Crystal	Case	Functional	Maximum force opposing ejection of the O atom [eV/Å]	Vertical rise Δz of O at maximum force [Å]	Zenith angle of the direction of travel as the ejected O clears the surface [deg]	Kinetic energy of the outgoing oxygen atom transverse to the surface normal as it comes free [eV]	Kinetic energy in the slab upon escape of the oxygen atom [eV]	Maximum substrate atom displacement at the moment of O escape [Å]
initially bare Al(110), then modified (added O: 2.2 per nm²)	recoil ejection of O from the surface, kick along the outward normal to the O atom, which has 3 O-Al bonds to the surface and is outermost, 0.90 nm² cell at 0 K, one trajectory after a recoil of 9.691 eV	r²SCAN molecular dynamics	4.73	1.16	26	0.25	0.48	0.72